Simulation summary

Formula  Symmetry  System  Theory  Remark  Result
hydroxylated m-HfO2(-111) with terminal and bridging OH coverages of 2.3 and 2.3 nm⁻²  -  surface O atom (bonded to 3 Hf, and to Zr of the adsorbate; 1.2 Å below the adsorbate-free surface's top heavy atom) beside the adsorbed product of the step O-Zr(NMe2)3* + H2O → O-Zr(NMe2)2(OH)* + HNMe2 (earlier: Zr(NMe2)4 binds at O-H and loses NMe2 as HNMe2), θ = 0.76 nm⁻²  r2SCAN on r2SCAN+rVV10 geometries  the product may have lower forms  ground-state Bader charge of O -1.37 e; Bader atomic charge q(O) in the core-hole final state, hole charge counted -0.84 e
monoclinic ZrO2  P21/c  Y on Zr's site next to Y on Zr's site, charge 0, atom: O with 1 O at 1.49 Å, 2 Zr at 2.24 to 2.26 Å and 1 Y at 2.34 Å, 2.3 Å from the defect  r2SCAN  -  ground-state Bader charge of O -0.75 e; defect-induced change in the Bader charge on oxygen 0.55 e
hydroxylated α-Al2O3(0001), with 15.3 bridging OH per nm²  -  O atom (in a molecule with no bond to the surface; bonded to C; accepting 2 H bonds from O) of intact adsorbed tBuCOOH, coverage 0.73 per nm²  r2SCAN on r2SCAN+rVV10 geometries  -  ground-state Bader charge of O -1.24 e; Bader atomic charge q(O) in the core-hole final state, hole charge counted -0.70 e; change in adsorbate Bader electron population from the ground state to the core-hole state (overestimates electron transfer) 0.09
a-SiO2 with OH coverage of 4.1 nm⁻²  -  O atom (in C2H7O2Si; bonded to H and Si; donating an H bond to O) of the adsorbed product of the step O-SiMe(OMe)2* + H2O → O-SiMe(OH)(OMe)* + MeOH (earlier: SiMe(OMe)3 binds at O-H and loses OMe as MeOH), θ = 0.69 nm⁻²  r2SCAN on r2SCAN+rVV10 geometries  one small patch, and a learned potential made the glass; the surface is metastable, as it has a lower form; the product may have lower forms  ground-state Bader charge of O -1.69 e; Bader atomic charge q(O) in the core-hole final state, hole charge counted -1.03 e; change in adsorbate Bader electron population from the ground state to the core-hole state (overestimates electron transfer) 0.12
(0001) face of hexagonal-phase La2O3 after hydroxylation, with OH at an areal density of 10.0 nm⁻²  -  surface O atom (bonded to H and 2 La; 0.1 Å above the adsorbate-free surface's top heavy atom) beside the adsorbed product of the step O-Zr(NEtMe)3* + H2O → O-Zr(NEtMe)2(OH)* + HNEtMe (earlier: Zr(NEtMe)4 binds at O-H and loses NEtMe as HNEtMe), θ = 0.83 nm⁻²  r2SCAN on r2SCAN+rVV10 geometries  one of several forms of this termination; the surface is metastable, as it has a lower form; the product may have lower forms  ground-state Bader charge of O -1.36 e
alpha-quartz GeO2  -  P–vacancy complex (P_{Ge}–V_{O}), in the q = -1 charge state  r2SCAN  the vacancy's electrons may be shared out unevenly  net Bader charge of one oxygen atom located 3.0 Å from the centre of the defect -1.25 e; net Bader charge of one oxygen atom located 3.1 Å from the centre of the defect -1.25 e; net Bader charge of one germanium atom located 3.1 Å from the centre of the defect 1.90 e; net Bader charge of one oxygen atom located 3.2 Å from the centre of the defect -1.25 e; net Bader charge of one germanium atom located 3.8 Å from the centre of the defect 2.47 e; net Bader charge of one oxygen atom located 3.8 Å from the centre of the defect -1.25 e